Calculated properties

## atomic F on the ferromagnetically ordered Co(0001) surface, F coverage 2.1 atoms/nm², lowest-energy site
r2SCAN+rVV10 on rescaled rev-vdW-DF2 geometries results
remark: the same calculation in rev-vdW-DF2 missed its lab check on pure metals
F adsorption energy relative to gas-phase HF − ½ H₂, negative when exothermic: -0.91 eV

## InN(0001̄):H, reaction GaCl(g) → GaCl* (adsorption of a growth species), 75% H coverage of the top-layer atoms, lateral cell area 1.30 nm²
rev-vdW-DF2//r2SCAN+rVV10 results
remark: not checked against measurements
E_ads (negative for exothermic adsorption): -1.47 eV

## H/Mo(100), H coverage 1.3 atoms/nm², lowest-energy site
BEEF-vdW on rescaled rev-vdW-DF2 geometries results
remark: the same calculation in rev-vdW-DF2 missed its lab check on pure metals
ΔE_H = E(H*) − E(*) − ½ E(H₂, gas): -0.61 eV

## clean InSb(110) surface, reaction GaCl(g) → GaCl* (adsorption of a growth species), periodic surface cell, 1.80 nm²
rev-vdW-DF2//r2SCAN+rVV10 results
remark: not checked against measurements
E_ads (negative for exothermic adsorption): -1.03 eV

## CH₄ (one molecule) on free-standing h-BN monolayer with a mono-H-terminated 13-atom pore (the three rings about one B, 9 rim atoms)
rev-vdW-DF2 on r2SCAN+rVV10 geometries results
remark: r2SCAN+rVV10 missed its lab check on the few such cases measured
adsorption energy (in its physisorption well on the way out, negative if bound): -0.179 eV
adsorption energy (in its physisorption well on the way in, negative if bound): -0.173 eV

## clean InAs(110) surface, reaction GaCH3(g) → GaCH3* (adsorption of a growth species), periodic surface cell, 1.57 nm²
r2SCAN+rVV10 results
remark: not checked against measurements
E_ads (negative for exothermic adsorption): -1.72 eV

## atomic S on the Ni-terminated δ-Ni2Si(100) surface, cell axes with b < a < c, 1.9 S/nm², most stable site
r2SCAN+rVV10 on rescaled rev-vdW-DF2 geometries results
remark: the same calculation in rev-vdW-DF2 missed its lab check on pure metals; the clean slab may be magnetic
sulfur chemisorption energy (gas reference: H₂S minus H₂, exothermic negative): -1.60 eV

## one H2 molecule on free-standing graphene with a four-atom hole (one C and its three neighbours)
rev-vdW-DF2 on r2SCAN+rVV10 geometries results
remark: r2SCAN+rVV10 missed its lab check on the few such cases measured
adsorption energy E_ads in the physisorbed state (negative when bound): -0.056 eV

## clean (2×2)-reconstructed GaAs(111)A surface, reaction P2(g) → P2* (adsorption of a growth species), periodic surface cell, 1.66 nm²
ωB97M-V//r2SCAN+rVV10 results
remark: not checked against measurements
E_ads (negative for exothermic adsorption): -0.56 eV

## F/Cu(110), F coverage 1.8 atoms/nm², lowest-energy site
rev-vdW-DF2 results
remark: this method missed its lab check on pure metals; has an imaginary mode, so a lower structure may lie near
F adsorption energy relative to gas-phase HF − ½ H₂, negative when exothermic: -0.54 eV

## atomic S on the TiN(100) surface, S coverage 1.4 atoms/nm², lowest-energy site
rev-vdW-DF2 results
remark: this method missed its lab check on pure metals
sulfur chemisorption energy (gas reference: H₂S minus H₂, exothermic negative): -0.61 eV

## atomic H on the N-terminated ε-TaN(10-11) surface, H coverage 1.2 atoms/nm², lowest-energy site
r2SCAN+rVV10 on rescaled rev-vdW-DF2 geometries results
remark: the same calculation in rev-vdW-DF2 missed its lab check on pure metals
ΔE_H = E(H*) − E(*) − ½ E(H₂, gas): -1.02 eV